Simulation summary

porous organosilicate glass (SiCOH) with two methyl groups to three Si (modelled as Si27C18O45H54), reaction Si-CH3 + NH3 → Si-NH2 + CH4 of one molecule with one Si-CH3 bond, at one 1.84 Å bond picked for a low transition state, with the attacked Si bonded to 3 O and 1 C, and the leaving C to 3 H and 1 Si at angles of 109°, 112° and 112° to the bond by rev-vdW-DF2 on r2SCAN+rVV10 geometries (remark: not checked against measurements; the glass is a bond-switching model) -> ΔE(free molecule + empty glass → pre-reaction complex) -0.24 eV